{"formula": "SnFe₅", "sg": "#65", "xc": "r²SCAN+rVV10", "ratio of the second-largest to the largest principal plasma energy": 0.99, "flat-surface solar absorptance [%]": 37, "visible light transmission (VLT) at 10 nm film thickness [%]": 29, "plasmonic quality factor −ε_1/ε_2 at 1550 nm": 0.86, "optical reflectivity at a wavelength of 1550 nm [%]": 81, "1550 nm reflectivity contrast between light polarizations [points]": 4}
{"formula": "CrB-type AlZr", "xc": "r²SCAN", "ratio of the second-largest to the largest principal plasma energy": 0.58, "flat-surface solar absorptance [%]": 48, "visible light transmission (VLT) at 10 nm film thickness [%]": 30.2, "plasmonic quality factor −ε_1/ε_2 at 555 nm": 0.00, "optical reflectivity at a wavelength of 555 nm [%]": 46, "555 nm reflectivity contrast between light polarizations [points]": 10}
{"formula": "AlY₅Te₄", "sg": "#87", "xc": "r²SCAN+rVV10", "ratio of the second-largest to the largest principal plasma energy": 0.85, "flat-surface solar absorptance [%]": 59, "visible light transmission (VLT) at 10 nm film thickness [%]": 46, "plasmonic quality factor −ε_1/ε_2 at 633 nm": 0.00, "optical reflectivity at a wavelength of 633 nm [%]": 34, "633 nm reflectivity contrast between light polarizations [points]": 4}
{"formula": "Nb3NiSi3", "sg": "C2/m", "xc": "r²SCAN", "ratio of the second-largest to the largest principal plasma energy": 0.94, "flat-surface solar absorptance [%]": 45, "visible light transmission (VLT) at 10 nm film thickness [%]": 24, "plasmonic quality factor −ε_1/ε_2 at 555 nm": 0.00, "optical reflectivity at a wavelength of 555 nm [%]": 50, "555 nm reflectivity contrast between light polarizations [points]": 6}
{"formula": "BiSbTe₂", "sg": "#156", "xc": "r²SCAN", "remark": "only rough, in a semimetal", "ratio of the second-largest to the largest principal plasma energy": 0.93}
{"formula": "Bi₅Se₈", "sg": "#216", "xc": "r²SCAN", "ratio of the second-largest to the largest principal plasma energy": 1, "flat-surface solar absorptance [%]": 66, "visible light transmission (VLT) at 10 nm film thickness [%]": 45, "plasmonic quality factor −ε_1/ε_2 at 633 nm": 0.00, "optical reflectivity at a wavelength of 633 nm [%]": 35, "633 nm reflectivity contrast between light polarizations [points]": 0}
{"formula": "Ni₂Ti₁₃", "sg": "#2", "xc": "r²SCAN+rVV10", "ratio of the second-largest to the largest principal plasma energy": 0.89, "flat-surface solar absorptance [%]": 40, "visible light transmission (VLT) at 10 nm film thickness [%]": 20, "plasmonic quality factor −ε_1/ε_2 at 633 nm": 0.03, "optical reflectivity at a wavelength of 633 nm [%]": 57, "633 nm reflectivity contrast between light polarizations [points]": 3}
{"formula": "Zn₃PtSr₃", "sg": "#44", "xc": "r²SCAN", "ratio of the second-largest to the largest principal plasma energy": 0.76, "flat-surface solar absorptance [%]": 36, "visible light transmission (VLT) at 200 nm film thickness [%]": 0.00, "plasmonic quality factor −ε_1/ε_2 at 555 nm": 0.86, "optical reflectivity at a wavelength of 555 nm [%]": 62, "555 nm reflectivity contrast between light polarizations [points]": 30}